Computed values

Formula & Symmetry & Theory & Remark & Highest phonon wavenumber at q = 0 (without LO–TO splitting) [cm⁻¹] \\
\hline
Sc3Cu3SeS5 & P31m, trigonal & PBEsol & without LO-TO splitting & 404 \\